Calculated properties

substitutional Cl on the O site in amorphous In-Zn-O (In:Zn = 5:1), charge +1, as a chloride ion, with Cl bonded to In at 2.45 Å, In at 2.59 Å, In at 2.83 Å; DFT (r2SCAN) (remark: a learned potential made the glass); highest harmonic vibrational frequency of the defect atoms (host fixed): 291 cm^-1; Bader charge of that Cl: -0.63 e
substitutional Cl on the O site in amorphous In-Ga-O (In:Ga = 2:1), charge +1, as a chloride ion, with Cl bonded to Ga at 2.29 Å, Ga at 2.31 Å; DFT (r2SCAN) (remark: a learned potential made the glass); highest harmonic vibrational frequency of the defect atoms (host fixed): 321 cm^-1; Bader charge of that Cl: -0.63 e
interstitial Cl in amorphous In-Zn oxide (In:Zn = 1:1), charge -1, as a chloride ion, with Cl bonded to Zn at 2.33 Å, Zn at 2.61 Å, Zn at 2.72 Å; DFT (r2SCAN) (remark: a learned potential made the glass); highest harmonic vibrational frequency of the defect atoms (host fixed): 231 cm^-1; Bader charge of that Cl: -0.67 e
F interstitial in amorphous InGaZnO₄, charge -1, as a fluoride ion, with F bonded to Zn at 2.07 Å, Zn at 2.10 Å, Zn at 2.11 Å; DFT (r2SCAN) (remark: a learned potential made the glass); highest harmonic vibrational frequency of the defect atoms (host fixed): 328 cm^-1; Bader charge of that F: -0.80 e
F on O's site in amorphous In-Ga-Zn oxide (In:Ga:Zn = 3:1:1), charge +1, as a fluoride ion, with F bonded to In at 2.18 Å, In at 2.26 Å, Zn at 2.36 Å, In at 2.63 Å; DFT (r2SCAN) (remark: a learned potential made the glass); highest harmonic vibrational frequency of the defect atoms (host fixed): 357 cm^-1; Bader charge of that F: -0.80 e
Cl interstitial in 5:1:6 (In:Ga:Zn) amorphous In-Ga-Zn oxide, charge -1, as a chloride ion, with Cl bonded to Zn at 2.32 Å, In at 2.52 Å, Zn at 2.60 Å, Zn at 2.79 Å; DFT (r2SCAN) (remark: a learned potential made the glass); highest harmonic vibrational frequency of the defect atoms (host fixed): 278 cm^-1; Bader charge of that Cl: -0.67 e
substitutional Cl on the O site in amorphous Ga-Zn-O (Ga:Zn = 5:1), charge -1, as a chloride ion, with two electrons trapped near it, with Cl bonded to Ga at 2.31 Å, Ga at 2.55 Å, Zn at 2.61 Å; DFT (r2SCAN) (remark: a learned potential made the glass; the ion has left its site, so it's more like an interstitial near a neutral vacancy); highest harmonic vibrational frequency of the defect atoms (host fixed): 338 cm^-1; Bader charge of that Cl: -0.66 e
one added water molecule (whole or as two hydroxyls) in amorphous Ga-Zn oxide (Ga:Zn = 2:1), charge 0, as two hydroxyls, with O bonded to Ga at 1.87 Å, Zn at 2.06 Å, and O bonded to Ga at 1.88 Å, Zn at 2.05 Å; DFT (r2SCAN) (remark: a learned potential made the glass); highest harmonic vibrational frequency of the defect atoms (host fixed): 3638 cm^-1; mean Bader charge on those oxygen atoms: -1.28 e
F at an interstitial site in amorphous In-Zn oxide (In:Zn = 1:2 at. ratio), charge -1, as a fluoride ion, with F bonded to Zn at 2.13 Å, Zn at 2.14 Å, In at 2.49 Å; DFT (r2SCAN) (remark: a learned potential made the glass); highest harmonic vibrational frequency of the defect atoms (host fixed): 282 cm^-1; Bader charge of that F: -0.82 e
Cl_O in amorphous In-Ga-Zn-O (In:Ga:Zn = 2:3:1), charge -1, as a chloride ion, with two electrons trapped near it, with Cl bonded to Ga at 2.50 Å, In at 2.59 Å, Ga at 2.59 Å, In at 2.66 Å; DFT (r2SCAN) (remark: a learned potential made the glass; in a larger cell the conduction band may take its electrons); highest harmonic vibrational frequency of the defect atoms (host fixed): 271 cm^-1; Bader charge of that Cl: -0.66 e
substitutional N on the O site in amorphous In-Zn-O (In:Zn = 2:1), charge -1, as a nitride ion, with N bonded to Zn at 1.96 Å, In at 2.13 Å, In at 2.15 Å, In at 2.25 Å; DFT (r2SCAN) (remark: a learned potential made the glass; in a larger cell the conduction band may take its electrons); highest harmonic vibrational frequency of the defect atoms (host fixed): 586 cm^-1; Bader charge of that N: -1.53 e
F_O in amorphous In-Ga-Zn-O (In:Ga:Zn = 2:1:2), charge +1, as a fluoride ion, with F bonded to Ga at 1.90 Å, Zn at 2.16 Å, Ga at 2.21 Å; DFT (r2SCAN) (remark: a learned potential made the glass); highest harmonic vibrational frequency of the defect atoms (host fixed): 425 cm^-1; Bader charge of that F: -0.80 e
F_O in amorphous In-Ga-Zn-O (In:Ga:Zn = 1:1:2), charge -1, as a fluoride ion, with two electrons trapped near it, with F bonded to Ga at 1.94 Å, In at 2.22 Å; DFT (r2SCAN) (remark: a learned potential made the glass; the ion has left its site, so it's more like an interstitial near a neutral vacancy); highest harmonic vibrational frequency of the defect atoms (host fixed): 404 cm^-1; Bader charge of that F: -0.80 e
F on O's site in amorphous In-Ga-Zn oxide (In:Ga:Zn = 5:1:3), charge +1, as a fluoride ion, with F bonded to In at 2.11 Å, In at 2.21 Å; DFT (r2SCAN) (remark: a learned potential made the glass); highest harmonic vibrational frequency of the defect atoms (host fixed): 395 cm^-1; Bader charge of that F: -0.79 e
F on O's site in amorphous In-Ga oxide (In:Ga = 1:1), charge +1, as a fluoride ion, with F bonded to Ga at 1.98 Å, Ga at 2.07 Å; DFT (r2SCAN) (remark: a learned potential made the glass); highest harmonic vibrational frequency of the defect atoms (host fixed): 320 cm^-1; Bader charge of that F: -0.80 e
O interstitial in 10:1:1 (In:Ga:Zn) amorphous In-Ga-Zn oxide, charge -2, as an oxide ion, with O bonded to In at 2.06 Å, In at 2.07 Å, In at 2.16 Å; DFT (r2SCAN) (remark: a learned potential made the glass); highest harmonic vibrational frequency of the defect atoms (host fixed): 587 cm^-1; Bader charge of that O: -1.30 e
F_O in amorphous In-Ga-Zn-O (In:Ga:Zn = 3:2:1), charge +1, as a fluoride ion, with F bonded to Ga at 1.90 Å, Zn at 2.16 Å; DFT (r2SCAN) (remark: a learned potential made the glass); highest harmonic vibrational frequency of the defect atoms (host fixed): 391 cm^-1; Bader charge of that F: -0.79 e
interstitial Cl in amorphous In-Ga-Zn oxide (In:Ga:Zn = 1:4:1), charge -1, as a chloride ion, with Cl bonded to Ga at 2.30 Å, In at 2.55 Å; DFT (r2SCAN) (remark: a learned potential made the glass); highest harmonic vibrational frequency of the defect atoms (host fixed): 289 cm^-1; Bader charge of that Cl: -0.62 e
substitutional Cl at the O site in amorphous Ga₂O₃, charge -1, as a chloride ion, with two electrons trapped near it, with Cl bonded to Ga at 2.20 Å, Ga at 2.38 Å, Ga at 2.50 Å, Ga at 2.52 Å; DFT (r2SCAN) (remark: a learned potential made the glass); highest harmonic vibrational frequency of the defect atoms (host fixed): 373 cm^-1; Bader charge of that Cl: -0.64 e
substitutional N at the O site in amorphous In₂O₃, charge -1, as a nitride ion, with N bonded to In at 2.09 Å, In at 2.14 Å, In at 2.15 Å, In at 2.16 Å; DFT (r2SCAN) (remark: a learned potential made the glass); highest harmonic vibrational frequency of the defect atoms (host fixed): 607 cm^-1; Bader charge of that N: -1.49 e
interstitial F in amorphous Ga-Zn oxide (Ga:Zn = 1:5), charge -1, as a fluoride ion, with F bonded to Zn at 2.01 Å, Zn at 2.09 Å, Zn at 2.14 Å; DFT (r2SCAN) (remark: a learned potential made the glass); highest harmonic vibrational frequency of the defect atoms (host fixed): 340 cm^-1; Bader charge of that F: -0.79 e
substitutional N on the O site in amorphous Ga-Zn-O (Ga:Zn = 1:2), charge -1, as a nitride ion, with N bonded to Ga at 1.85 Å, Zn at 1.91 Å, Zn at 1.93 Å, Zn at 1.96 Å; DFT (r2SCAN) (remark: a learned potential made the glass); highest harmonic vibrational frequency of the defect atoms (host fixed): 730 cm^-1; Bader charge of that N: -1.55 e
F on O's site in amorphous In-Ga oxide (In:Ga = 1:5), charge -1, as a fluoride ion, with two electrons trapped near it, with F bonded to Ga at 2.00 Å, Ga at 2.01 Å; DFT (r2SCAN) (remark: a learned potential made the glass; in a larger cell the conduction band may take its electrons); highest harmonic vibrational frequency of the defect atoms (host fixed): 374 cm^-1; Bader charge of that F: -0.81 e
interstitial F in amorphous In-Zn oxide (In:Zn = 1:5), charge -1, as a fluoride ion, with F bonded to Zn at 2.04 Å, Zn at 2.16 Å, Zn at 2.33 Å; DFT (r2SCAN) (remark: a learned potential made the glass); highest harmonic vibrational frequency of the defect atoms (host fixed): 360 cm^-1; Bader charge of that F: -0.81 e